First-principles data

r2SCANh run on rhombohedral SrNiSb2O6 (R3), with the lattice vectors of SrPdSb2O6 finished: total magnetic moment per atom = 0.2 μ_B/atom
r2SCAN run on Co3Ni7 (Amm2), +2% uniaxial strain along [100] finished: total magnetic moment per atom = 1.0 μ_B/atom
PBEsol run on Fe3Co2 (P-3m1) finished: total magnetic moment per atom = 2.3 μ_B/atom
BEEF-vdW run on trigonal RhNiCuPt2 (P3m1), pressure: 3 GPa finished: total magnetic moment per atom = 0.5 μ_B/atom
HSE06 run on cubic AgCr4MnSe8 (F-43m), (001) biaxial strain, ε = -2.4% finished: total magnetic moment per atom = 1.1 μ_B/atom
LDA run on monoclinic C26H12Br4FeO2S12 (C2/c), under biaxial strain of +2% in the (001) plane, other dimensions fixed finished: total magnetic moment per atom = 0.1 μ_B/atom
LDA run on trigonal cobalt(II) antimonate (CoSb2O6) (P-31m) finished: total magnetic moment per atom = 0.3 μ_B/atom
SCAN+rVV10 run on orthorhombic Ca3CrN3 (Cmcm) finished: total magnetic moment per atom = 0.1 μ_B/atom
HISS run on hexagonal Fe6AlGe (P-6m2), ferromagnetic (0001) planes stacked antiferromagnetically finished: total magnetic moment per atom = 0.1 μ_B/atom
HSE06 run on hexagonal neptunium(III) chloride (NpCl3) (P63/m), +1% uniaxial deformation along [0001] finished: total magnetic moment per atom = 1.0 μ_B/atom
MGGAC run on tetragonal VCo2PdN (P4/mmm) finished: total magnetic moment per atom = 0.9 μ_B/atom
PBEsol run on tetragonal MnCo3Pt2Ni2 (P-4m2), pressure: 12 GPa finished: total magnetic moment per atom = 1.2 μ_B/atom